Calculated properties

crystal & space group & theory & result \\
\hline
PtC10N2H8Cl2F2 & P-1, No. 2 & r²SCAN+rVV10 & elastic constant (C44) 6.5 GPa; elastic constant (C55) 6.0 GPa; elastic constant (C66) 5.0 GPa; elastic constant (C14) -0.4 GPa; elastic constant (C15) 0.3 GPa; elastic constant (C16) 2.4 GPa \\
Li4TcH5 & I4/m & r2SCAN meta-GGA & elastic constant (C16) -12.2 GPa \\